Calculated properties

We ran RPBE on the (100) surface of Ni2SbTe2 in Amm2 (remark: on the Te side of (100), next to Te) and found that its DFT-RPBE energy of side-by-side CH4 dissociation products is 2.40 eV. When a (10-10)-oriented surface of AcIn3Pd2 in P6/mmm is calculated with RPBE, the DFT-RPBE energy of side-by-side CH4 dissociation products is 0.98 eV. When a (100)-oriented surface of RhSbSc in F-43m is calculated with RPBE, the DFT-RPBE energy of side-by-side CH4 dissociation products is 0.72 eV. We ran RPBE on a (110)-oriented surface of AcGa3Ni2 in Cmcm and found that its DFT-RPBE energy of side-by-side CH4 dissociation products is 0.44 eV. We ran RPBE on the (101) surface of Nd2NiGe3 in Imm2 and found that its DFT-RPBE energy of side-by-side CH4 dissociation products is 0.43 eV. We ran RPBE on a (11-21)-oriented surface of AlNiTb in P-62m and found that its DFT-RPBE energy of side-by-side CH4 dissociation products is 0.09 eV. We ran RPBE on a (010)-oriented surface of Ga5Rh4 in C2/m and found that its DFT-RPBE energy of side-by-side CH4 dissociation products is 0.85 eV. When a (001)-oriented surface of SbThTi in I4/mmm is calculated with RPBE, the DFT-RPBE energy of side-by-side CH4 dissociation products is 0.36 eV.